Calculated properties

HSE06-D3(BJ)//r2SCAN+rVV10 with a ωB97M-V cluster correction run on α-cristobalite SiO2(101) with 4.9 single silanols per nm², reaction O-Al(NMe2)2* + H2O → O-Al(NMe2)(OH)* + HNMe2 (co-reactant's ligand exchange; following O-H* + Al(NMe2)3 → O-Al(NMe2)2* + HNMe2; the grafted Al is bonded to one O and one OH of the surface), 1.63 nm² cell (remark: r2SCAN+rVV10 missed its lab check on barriers; a barrierless path may exist) finished: energy barrier relative to the adsorbed reactants = 0.05 eV, ΔE_TS (vs. separated reactants) = -0.68 eV, transition-state energy relative to the adsorbed products = 1.12 eV